Q: What does DFT (PBE) give for Ta2ZrC3(001) in Immm (4.8 Å thick film)?
A: The mean nearest-neighbour (NN) spacing is 2.218 Å, the film thickness (nucleus to nucleus) is 3.341 Å and the shortest interatomic distance d_min is 2.153 Å.

Task: estimate the DFT (PBE) result for fluorite-type CoSi2(111) in Fm-3m (12.4 Å thick film).
Answer: mean nearest-neighbour (NN) spacing 2.307 Å, film thickness (nucleus to nucleus) 10.58 Å and shortest interatomic distance d_min 2.291 Å

Q: What does DFT (PBE) give for rocksalt ScSb(001) in Fm-3m (8.8 Å thick film)?
A: The mean nearest-neighbour (NN) spacing is 2.887 Å, the film thickness (nucleus to nucleus) is 6.100 Å and the shortest interatomic distance d_min is 2.829 Å.

Task: estimate the rev-vdW-DF2 result for a sheet of Ta2PdSe6 in C2/m (2 layers).
Answer: mean nearest-neighbour (NN) spacing 2.542 Å, geometric thickness (center to center of the outermost atoms) 10.14 Å and average layer spacing d_avg 6.228 Å

Task: estimate the DFT (PBE) result for Si2CGe(11-20) in P3m1 (7.1 Å thick film).
Answer: mean nearest-neighbour (NN) spacing 2.004 Å, film thickness (nucleus to nucleus) 6.569 Å and shortest interatomic distance d_min 1.804 Å

Q: What does DFT (PBE) give for V2B3(001) in Cmcm (6.0 Å thick film)?
A: The mean nearest-neighbour (NN) spacing is 1.922 Å, the film thickness (nucleus to nucleus) is 4.527 Å and the shortest interatomic distance d_min is 1.709 Å.

Task: estimate the DFT (PBEsol) result for hexagonal BiNa3(10-10) in P63/mmc (4.7 Å thick film).
Answer: mean nearest-neighbour (NN) spacing 2.911 Å, film thickness (nucleus to nucleus) 3.115 Å and shortest interatomic distance d_min 2.839 Å

Q: What does DFT (PBEsol) give for ZnCoTe2(10-10) in P-3m1 (10.9 Å thick film)?
A: The mean nearest-neighbour (NN) spacing is 2.579 Å, the film thickness (nucleus to nucleus) is 9.701 Å and the shortest interatomic distance d_min is 2.520 Å.

Task: estimate the rev-vdW-DF2 result for an ultrathin sheet of Cr3InO4Cl4 in Fmm2 (2 monolayers).
Answer: mean nearest-neighbour (NN) spacing 2.120 Å, geometric thickness (center to center of the outermost atoms) 13.16 Å and average layer spacing d_avg 7.918 Å

Q: What does DFT (PBEsol) give for ordered NaLiTe0.5Se0.5(11-20) in R3m (11.8 Å thick film)?
A: The mean nearest-neighbour (NN) spacing is 2.745 Å, the film thickness (nucleus to nucleus) is 10.10 Å and the shortest interatomic distance d_min is 2.552 Å.

Q: What does DFT (PBE) give for the (110) surface of zinc-blende InSb in F-43m (18.8 Å film)?
A: The mean nearest-neighbour (NN) spacing is 2.863 Å, the film thickness (nucleus to nucleus) is 17.00 Å and the shortest interatomic distance d_min is 2.845 Å.

Task: estimate the PBE+D3(BJ) result for an ultrathin sheet of SbGaSe2Te in Cm (2 monolayers).
Answer: mean nearest-neighbour (NN) spacing 2.711 Å, geometric thickness (center to center of the outermost atoms) 15.94 Å and average layer spacing d_avg 9.356 Å

Q: What does DFT (PBE) give for In3Ni2(10-10) in P-3m1 (7.7 Å thick film)?
A: The mean nearest-neighbour (NN) spacing is 2.577 Å, the film thickness (nucleus to nucleus) is 6.448 Å and the shortest interatomic distance d_min is 2.496 Å.

Q: What does DFT (PBE) give for the (010) surface of TaVO5 in P21/m (3.7 Å film)?
A: The mean nearest-neighbour (NN) spacing is 1.757 Å, the film thickness (nucleus to nucleus) is 2.194 Å and the shortest interatomic distance d_min is 1.619 Å.

Q: What does r2SCAN+D3(BJ) give for a sheet of InGa3Se4 in P21/m (2 layers)?
A: The mean nearest-neighbour (NN) spacing is 2.473 Å, the geometric thickness (center to center of the outermost atoms) is 13.25 Å and the average layer spacing d_avg is 8.143 Å.

Q: What does DFT (PBE) give for PbSbAsO6(11-20) in P312 (5.2 Å thick film)?
A: The mean nearest-neighbour (NN) spacing is 1.885 Å, the film thickness (nucleus to nucleus) is 4.207 Å and the shortest interatomic distance d_min is 1.684 Å.

Task: estimate the DFT (PBE) result for InScYN3(11-20) in P3m1 (8.4 Å thick film).
Answer: mean nearest-neighbour (NN) spacing 2.193 Å, film thickness (nucleus to nucleus) 6.865 Å and shortest interatomic distance d_min 2.051 Å

Task: estimate the DFT (PBE) result for the (100) surface of WGeSi in Cmmm (4.7 Å film).
Answer: mean nearest-neighbour (NN) spacing 2.610 Å, film thickness (nucleus to nucleus) 3.449 Å and shortest interatomic distance d_min 2.528 Å

Task: estimate the DFT (PBEsol) result for ordered Mg0.25Zn0.75S0.75Se0.25(010) in Cm (7.8 Å thick film).
Answer: mean nearest-neighbour (NN) spacing 2.304 Å, film thickness (nucleus to nucleus) 6.490 Å and shortest interatomic distance d_min 2.235 Å

Task: estimate the rev-vdW-DF2 result for an ultrathin sheet of ordered W0.5Mo0.5S0.5Te1.5 in Pmc21 (layer number N = 1).
Answer: mean nearest-neighbour (NN) spacing 2.573 Å, geometric thickness (center to center of the outermost atoms) 3.772 Å, unit-cell edge length a 3.434 Å and b lattice parameter 5.935 Å

Q: What does r2SCAN meta-GGA give for the (100) surface of ZrTiO4 in Pmma (3.9 Å film)?
A: The mean nearest-neighbour (NN) spacing is 1.895 Å, the film thickness (nucleus to nucleus) is 2.459 Å and the shortest interatomic distance d_min is 1.753 Å.

Task: estimate the DFT (PBEsol) result for Nb5CN4(110) in I4/m (9.9 Å thick film).
Answer: mean nearest-neighbour (NN) spacing 2.083 Å, film thickness (nucleus to nucleus) 8.785 Å and shortest interatomic distance d_min 2.000 Å

Task: estimate the DFT (PBE) result for the (100) surface of β-GaAlO3 in C2/m (5.9 Å film).
Answer: mean nearest-neighbour (NN) spacing 1.855 Å, film thickness (nucleus to nucleus) 4.063 Å and shortest interatomic distance d_min 1.832 Å

Q: What does DFT (PBEsol) give for PbF2(001) in P212121 (4.0 Å thick film)?
A: The mean nearest-neighbour (NN) spacing is 2.184 Å, the film thickness (nucleus to nucleus) is 1.997 Å and the shortest interatomic distance d_min is 2.178 Å.